Simulation summary

At the r2SCAN+rVV10 level, the reaction ZrCp(NMe2)3 → Zr(C5H5)(NMe2)2* + NMe2* (dissociative adsorption) on clean Ge(100)-p(2×2) with buckled dimers (lateral cell area of 1.28 nm²) (remark: the saddle covers only a later part of the step) shows a zero-point correction to the activation barrier (from the start of the path) of -0.02 eV and a zero-point correction to the transition-state energy (relative to the separated reactants) of 0.05 eV.

According to r2SCAN+rVV10, the reaction O-SbI2* + H2O → O-SbI(OH)* + HI (co-reactant's ligand exchange; following O-H* + SbI3 → O-SbI2* + HI; the grafted Sb is bonded to one O of the surface) on hydroxylated (101) surface of α-cristobalite SiO₂, 4.9 OH nm⁻², all single silanols (lateral cell area of 1.63 nm²) has a zero-point correction to the activation barrier (from the adsorbed state) of -0.16 eV, a zero-point correction to the transition-state energy (relative to the separated reactants) of -0.05 eV, a zero-point correction to the adsorption energy before reaction of 0.11 eV and a zero-point correction to the reaction energy (from the separated reactants to the separated products) of -0.05 eV.

According to r2SCAN+rVV10, the reaction SiH3* + H* → SiH4(g) (recombinative desorption) at two neighbouring top atoms (Ga-SiH3 and Ga-H) on GaN(0001) surface with spectator H adatoms away from the reaction site (H coverage of 3/4 monolayer, surface supercell of 1.05 nm²) (remark: the saddle covers only a later part of the step; the surface rearranged as it relaxed) has a zero-point correction to the activation barrier of -0.05 eV.

At the r2SCAN+rVV10 level, the ligand transfer F* + SiBr4 → Br* + SiFBr3, which hands Br to a top Al atom (originally bonded to 4 F and 2 O) on a-AlOF (A = 1.39 nm² per surface cell) (remark: one site of one small amorphous model; the starting site has a lower form) shows a zero-point correction to the activation barrier (from the adsorbed state) of -0.02 eV, a zero-point correction to the transition-state energy (relative to the separated reactants) of 0.00 eV, a zero-point correction to the adsorption energy before reaction of 0.01 eV and a zero-point correction to the reaction energy (from the separated reactants to the separated products) of 0.00 eV.

According to r2SCAN+rVV10, the ligand transfer F* + AlCl2(CH3) → Cl* + AlFCl(CH3), which hands Cl to a top Al atom (originally bonded to 2 O and 2 F) on amorphous Al2O3 with 7.2 F per nm² (1.11 nm² cell) (remark: one patch of a glass that a learned potential made; the surface is metastable, as it has a lower form) has a zero-point correction to the activation barrier (from the adsorbed state) of 0.00 eV, a zero-point correction to the transition-state energy (relative to the separated reactants) of 0.04 eV, a zero-point correction to the adsorption energy before reaction of 0.04 eV and a zero-point correction to the reaction energy (from the separated reactants to the separated products) of 0.00 eV.

According to r2SCAN+rVV10, the reaction N-H* + Ge(OMe)4 → N-Ge(OMe)3* + MeOH (first ligand exchange) on (0001) face of β-Si₃N₄ bearing 6.0 NH₂ and 6.0 NH per 100 Å² (lateral cell size 1.50 nm²) has a zero-point correction to the activation barrier (from the adsorbed state) of -0.15 eV, a zero-point correction to the transition-state energy (relative to the separated reactants) of -0.08 eV, a zero-point correction to the adsorption energy before reaction of 0.07 eV and a zero-point correction to the reaction energy (from the separated reactants to the separated products) of -0.03 eV.

According to r2SCAN+rVV10, the reaction H(g) + NH2* → NH* + H2(g) (abstraction by a radical) at a surface C atom at a step's edge on stepped (0001) surface of 4H-SiC (bilayer step height), all other surface sites capped by H (H* on an C next to the site, 2.62 nm² cell) has a zero-point correction to the activation barrier (from the adsorbed state) of -0.08 eV, a zero-point correction to the transition-state energy (relative to the separated reactants) of -0.06 eV and a zero-point correction to the adsorption energy before reaction of 0.02 eV.

At the r2SCAN+rVV10 level, the etch step (*Si)2(*SiCl)SiCl + CF3(g) → (*Si)(*SiCl)SiCl(CF3) + *Si• (CF3• breaking the Si-Si back bond) on Si(100)-(2×1):Cl with one Cl per dimer atom (1.18 nm² slab model) shows a zero-point correction to the activation barrier (from the adsorbed state) of -0.01 eV, a zero-point correction to the transition-state energy (relative to the separated reactants) of 0.01 eV, a zero-point correction to the adsorption energy before reaction of 0.02 eV and a zero-point correction to the reaction energy (from the separated reactants to the product) of 0.03 eV.

At the r2SCAN+rVV10 level, the reaction N2H4 → NH2* + NH2* (dissociative adsorption) on Cu(111) clean surface (lateral cell area of 0.88 nm²) shows a zero-point correction to the activation barrier (from the adsorbed state) of -0.15 eV, a zero-point correction to the transition-state energy (relative to the separated reactants) of -0.09 eV, a zero-point correction to the adsorption energy before reaction of 0.07 eV and a zero-point correction to the reaction energy (from the separated reactants to the product) of -0.06 eV.

According to r2SCAN+rVV10, the reaction OH* → O* + H* (ligand's decomposition on a metal; following H2O → OH* + H) on Ta(110) clean surface (lateral cell area of 1.23 nm²) has a zero-point correction to the activation barrier of -0.18 eV and a zero-point correction to the reaction energy of -0.11 eV.

At the r2SCAN+rVV10 level, the ligand transfer O* + NbCl5 → O-NbCl4* + Cl*, which hands Cl to a top Mg atom (originally bonded to 5 O) on bare MgO(100) (1.41 nm² cell) (remark: the saddle may be that of another motion) shows a zero-point correction to the activation barrier (from the adsorbed state) of 0.00 eV and a zero-point correction to the transition-state energy (relative to the separated reactants) of 0.02 eV.

According to r2SCAN+rVV10, the reaction O-H* + SiMe3(NHSiMe3) → O-SiMe3* + SiMe3(NH2) (first ligand exchange) on hydroxylated monoclinic HfO₂(1̄11) with 2.3 terminal and 2.3 bridging OH/nm² (lateral cell area of 1.31 nm²) (remark: a more strongly bound state lies off this path; other bonds change too) has a zero-point correction to the activation barrier (from the adsorbed state) of 0.00 eV.

According to r2SCAN+rVV10, the etch step (*Ge)(*Si)GeCl2 → the surface without it + GeCl2(g) (GeCl2 leaving; once the site has reacted with 1 HCl) on Si0.5Ge0.5(100)-(2×1), with one Cl on each dimer atom (at the Ge that starts bonded to Cl at 2.17, Cl at 2.18, Si at 2.41 and Ge at 2.45 Å, whose 2.41 Å bond breaks, whose 2.45 Å bond breaks, 1.22 nm² cell) (remark: includes the strain of a crowded layer; one random arrangement of the alloy) has a zero-point correction to the activation barrier of -0.05 eV and a zero-point correction to the reaction energy (to the separated products) of -0.08 eV.

According to r2SCAN+rVV10, the etch step CF4(g) → CF3 (near the surface, with no covalent bond to it) + F (on 1 Ga) (CF4 breaking its C-F bond) on pristine GaP(110) surface (A = 1.25 nm² per surface cell) has a zero-point correction to the activation barrier (from the adsorbed state) of -0.09 eV, a zero-point correction to the transition-state energy (relative to the separated reactants) of -0.08 eV and a zero-point correction to the adsorption energy before reaction of 0.01 eV.

At the r2SCAN+rVV10 level, the reaction O-H* + O-SnMe(NMe2)2* → (O)2SnMe(NMe2)* + HNMe2 (later ligand exchange; following O-H* + SnMe(NMe2)3 → O-SnMe(NMe2)2* + HNMe2; the grafted Sn is bonded to one O and one OH of the surface) on hydroxylated rutile SnO₂(110) with 4.7 terminal and 4.7 bridging OH groups per nm² (lateral cell area of 1.29 nm²) (remark: sensitive to the slab's thickness) shows a zero-point correction to the activation barrier of 0.00 eV.

According to r2SCAN+rVV10, the reaction H2S → SH* + H* (dissociative adsorption) on pristine InP(110) surface (lateral cell area of 1.47 nm²) has a zero-point correction to the activation barrier (from the adsorbed state) of -0.09 eV, a zero-point correction to the transition-state energy (relative to the separated reactants) of -0.03 eV, a zero-point correction to the adsorption energy before reaction of 0.06 eV and a zero-point correction to the reaction energy (from the separated reactants to the product) of 0.05 eV.